First-principles data

Q: What does DFT-r2SCAN give for CaInF5 (space group C2/c)?
A: The G is 23 GPa and the modulus of elasticity is 65 GPa.

Task: estimate the DFT-r2SCAN result for Co3 Ga1 Pr3 (space group #63).
Answer: G 18 GPa and modulus of elasticity 48 GPa

Task: estimate the DFT-r2SCAN result for SmAu3Al7 (space group R-3c).
Answer: G 71 GPa and modulus of elasticity 177 GPa

Q: What does DFT-r2SCAN give for ordered MgSe$_{0.5}$S$_{0.5}$ (space group #160)?
A: The G is 19 GPa and the modulus of elasticity is 52 GPa.